DFT results

* tetragonal V₇Cr in I4/mmm, #139, +3% (001) biaxial strain, out-of-plane dimension fixed: PET-MAD-S 1.6 (machine-learned potential) energy relative to the unstrained structure 23.58 meV atom⁻¹, avg. in-plane stress (+ = tension) 9.426 GPa
* monoclinic CdN₆ in C2, #5, [100] axis strained uniaxially by -1.2%: r2SCAN+SOC energy relative to the unstrained structure 0.207 meV atom⁻¹, axial stress under uniaxial loading (tensile positive) -0.364 GPa
* tetragonal rutile SnO₂, [001] axis strained uniaxially by +2.4%: r²SCAN energy relative to the unstrained structure 6.662 meV atom⁻¹, axial stress under uniaxial loading (tensile positive) 7.404 GPa
* 2H-WS2 in P63/mmc, +2.25% uniaxial strain along [11-20]: r2SCAN+rVV10 energy relative to the unstrained structure 6.424 meV atom⁻¹, axial stress under uniaxial loading (tensile positive) 4.993 GPa
* tetragonal Mg₃BN₃ in P4/mmm, #123, [110] axis strained uniaxially by +2.4%: MS1 energy relative to the unstrained structure 2.262 meV atom⁻¹, axial stress under uniaxial loading (tensile positive) 2.950 GPa
* tetragonal Hg₂STe in P4̄m2, #115, (001) in-plane biaxial strain of +3%: HSE energy relative to the unstrained structure 7.321 meV atom⁻¹, avg. in-plane stress (+ = tension) 1.247 GPa
* ScGaAl2N4 in P-42m, +0.5% biaxial strain in the (001) plane: SCAN+rVV10 energy relative to the unstrained structure 0.416 meV atom⁻¹, avg. in-plane stress (+ = tension) 1.092 GPa
* monoclinic Ga₂S₃ in Cc, #9, [010] axis strained uniaxially by -1.5%: r²SCAN energy relative to the unstrained structure 0.891 meV atom⁻¹, axial stress under uniaxial loading (tensile positive) -0.862 GPa
* sinoite (Si₂N₂O), (010) in-plane biaxial strain of -3%: PET-OMAD-S (machine-learned potential) energy relative to the unstrained structure 20.45 meV atom⁻¹, avg. in-plane stress (+ = tension) -9.049 GPa
* rhombohedral Sb₂Te₃ in R3̄m, #166, [11̄00] axis strained uniaxially by -1.6%: SCAN+rVV10 energy relative to the unstrained structure 1.458 meV atom⁻¹, axial stress under uniaxial loading (tensile positive) -0.866 GPa
* trigonal Sn₂Ge₇Si₃ in P3m1, #156, +1.5% [11̄00]/[112̄0] shear strain: GGA-PBEsol energy relative to the unstrained structure 0.786 meV atom⁻¹, τ_shear 0.685 GPa
* α-MoTe₂, +4.5% [11̄00]/[0001] shear strain: r2SCAN+rVV10 energy relative to the unstrained structure 2.799 meV atom⁻¹, τ_shear 0.711 GPa
* monoclinic MoW₃O₁₂ in Pm, #6, (001) in-plane biaxial strain of +1.6%: optB86b-vdW energy relative to the unstrained structure 6.317 meV atom⁻¹, avg. in-plane stress (+ = tension) 4.629 GPa
* CaSnS2 in P4/mmm, -1.5% biaxial strain in the (001) plane: GGA-PBEsol energy relative to the unstrained structure 5.682 meV atom⁻¹, avg. in-plane stress (+ = tension) -2.634 GPa
* rhombohedral Mg₃Zr₂ in R3̄m, #166, +3% (0001) biaxial strain, out-of-plane dimension fixed: PET-MAD-S 1.6 (machine-learned potential) energy relative to the unstrained structure 14.98 meV atom⁻¹, avg. in-plane stress (+ = tension) 3.332 GPa
* cubic VFeSb, [001] axis strained uniaxially by +1%: r²SCAN energy relative to the unstrained structure 1.238 meV atom⁻¹, axial stress under uniaxial loading (tensile positive) 2.513 GPa